Simulation summary

AlMe2Cl adsorbed on bare Si0.5Ge0.5(100), with buckled dimers (p(2×2)), adsorbed without dissociation, 0.82/nm² by r2SCAN+rVV10 (remark: one random arrangement of the alloy; at best metastable, as a reacted form is lower in r2SCAN+rVV10) -> shortest adsorbate–surface Al–Ge distance 2.54 Å, shortest adsorbate–surface Cl–Si distance 2.23 Å, largest Al-Cl bond length change upon adsorption 0.339 Å, largest Al-C bond length change upon adsorption 0.020 Å